First-principles data

Task: estimate the rev-vdW-DF2 result for the surface reaction CH$_{3}$C(C)C(C)CH$_{3}$_ads → CH$_{3}$C(C)C(C)CH$_{2}$_ads + H_ads on single-crystal Ru(10-11).
Answer: C–H distance in the transition state, breaking bond 1.52 Å, TS imaginary mode frequency with a frozen slab (absolute value) 909 1/cm, net adsorbate charge at the transition state from Bader analysis -1.10 e and change in forward activation energy on including zero-point energy -0.14 eV